According to HSE06, a vanadium atom occupying a silicon lattice site complexed with a boron atom occupying a silicon lattice site in 4H-CSi in P6_3mc (energetically preferred configuration in each charge state) (remark: the pair may not be bound; not checked against measurements) has a transition level above valence band (-1/-2) of 2.48 eV, a pressure coefficient of the transition level's height above the valence band (-1/-2) of 17 meV/GPa and a pressure coefficient of the transition level's depth below the conduction band (-1/-2) of -15 meV/GPa.
At the r2SCAN level, the (Si_{Ga} + Li_{Ga}) complex in α-GaN (energetically preferred configuration in each charge state) (remark: its two charges lie on unlike sites or axes; not checked against measurements) shows a transition level above valence band (+1/0) of 0.02 eV, a pressure coefficient of the transition level's height above the valence band (+1/0) of 1 meV/GPa and a pressure coefficient of the transition level's depth below the conduction band (+1/0) of 34 meV/GPa.
At the DD-RSH-CAM level, Al-site Bi in tetragonal ordered AlSb0.5As0.5 in #115 (an ordered alloy) (remark: spin-orbit coupling matters here, and is left out) shows a transition level above valence band (+1/0) of 0.64 eV and a transition level below conduction band (+1/0) of 0.79 eV.
According to HSE06, the (Si_{Al} + Hf_{Al}) complex in corundum (Al2O3) (energetically preferred configuration in each charge state) (remark: the pair may not be bound; its two charges lie on unlike sites or axes; not checked against measurements) has a transition level above valence band (+2/0) of 5.50 eV, a pressure coefficient of the transition level's height above the valence band (+2/0) of 25 meV/GPa and a pressure coefficient of the transition level's depth below the conduction band (+2/0) of 26 meV/GPa.
According to HISS, O on As's site next to a vacancy of As in zinc-blende GaAs in F-43m (net spin 1 μB at charge -1 and 0 μB at charge -2, in a metastable form at charge -1) (remark: one charge is never the lowest (negative U); the same atoms are lower as another defect; this method missed its lab check) has a transition level above valence band (-1/-2) of 1.30 eV and a transition level below conduction band (-1/-2) of 0.43 eV.
According to HSE06, Au_{Ge} in tetragonal GeO2 (spin state with total moment 0 μB for defect charge +1 and 1 μB for defect charge 0, metastable form of the defect at charge 0) has a transition level above valence band (+1/0) of 2.00 eV and a transition level below conduction band (+1/0) of 1.77 eV.
At the PBEsol on r2SCAN geometries level, a single Pt atom inserted into an amorphous SiN:H network with 20 at.% H (averaged over the lowest-energy site in each cell) (remark: not checked against measurements; the glass is a bond-switching model; charge or spin leaves the guest in some cells; an electronic state is unsure; the guest binds to a flaw of the glass in some cells; inside a band) shows a transition level above valence band (+3/+2) of -0.65 eV.
According to r2SCAN+rVV10 on r2SCAN geometries, amorphous SiOₓ (x = 1.5) containing one interstitial Ir atom (averaged over the lowest-energy site in each cell) (remark: not checked against measurements; the glass is a bond-switching model) has a transition level above valence band (+1/0) of 0.93 eV and a transition level above valence band (0/-1) of 1.66 eV.
At the DD-RSH-CAM + a hydrogenic model with r2SCAN's band mass level, Te_{As} in Al4AsSb3 in P-43m (alloy with an ordered atomic arrangement) (remark: spin-orbit coupling matters here, and is left out; this method missed its lab check) shows a transition level above valence band (+1/0) of 1.45 eV and a transition level below conduction band (+1/0) of 0.02 eV.
According to r2SCAN with HSE06 band edges + a hydrogenic model with r2SCAN's band mass, Gd_{Sr} in cubic O3SrTi (remark: the host's gap is unsure; this method missed its lab check; 4f levels left out) has a transition level above valence band (+1/0) of 3.33 eV and a transition level below conduction band (+1/0) of 0.00 eV.
At the HSE06 level, Se_{O} in B-Nb2O5 in C2/c (8f Wyckoff site, 2 Nb neighbours, mean distance 1.94 Å) (remark: an unsure finite-size correction; the host's gap is unsure) shows a transition level above valence band (+6/+4) of 2.52 eV and a transition level below conduction band (+6/+4) of 1.56 eV.
At the HSEsol level, the (Li_{i} + Mg_{Si}) complex in α-quartz O2Si in P3_221 (energetically preferred configuration in each charge state) (remark: the spin is unsure; not checked against measurements) shows a transition level above valence band (+1/0) of 1.08 eV, a pressure coefficient of the transition level's height above the valence band (+1/0) of 32 meV/GPa and a pressure coefficient of the transition level's depth below the conduction band (+1/0) of 72 meV/GPa.
According to DD-RSH-CAM, Rh on Al's site in zinc-blende AlP in F-43m (remark: less sure for a partly filled d or f shell) has a transition level above valence band (+1/0) of 0.82 eV, a transition level below conduction band (+1/0) of 1.67 eV, a transition level above valence band (0/-1) of 1.46 eV and a transition level below conduction band (0/-1) of 1.03 eV.
At the HSE06 level, Sb_{Zn} in MgSe4Zn3 in P-43m (alloy with an ordered atomic arrangement) (remark: a charge may not be stable; the host's gap may be too narrow) shows a transition level above valence band (+3/+2) of 0.02 eV and a transition level below conduction band (+3/+2) of 2.62 eV.
At the HISS level, the (S_{Si} + B_{Si}) complex in diamond cubic Si in Fd-3m (total spin moment of 0 μB in the +1 charge state and 1 μB in the 0 charge state) (remark: this method missed its lab check) shows a transition level above valence band (+1/0) of 1.11 eV and a transition level below conduction band (+1/0) of 0.31 eV.
According to HSE06 on r2SCAN geometries, an additional Sr atom in phosphosilicate glass (PSG) containing one P atom for every eight Si atoms (averaged over the lowest-energy site in each cell) (remark: not checked against measurements; the glass is a bond-switching model; a charge between them is left out, as it didn't stay on the guest) has a transition level above valence band (+2/0) of 4.21 eV.